Calculated properties

When a shorted capacitor of polar (Pca21) Hf0.5Zr0.5O2 (111) between Ru(0001) electrodes (6 cation planes thick, ordered alloy, hcp Ru strained to fit the film, abrupt single-domain model, polarization counted from cubic fluorite, polarized from bottom to top, with one added O atom just above cation plane 5 from the bottom (by its place in the cubic fluorite), one per 45 Å², neutral cell) is calculated with RPBE on r²SCAN+rVV10 geometries (remark: not checked against measurements), the formation energy of the added O (relative to O2 at 0 K, uncorrected) is 1.78 eV.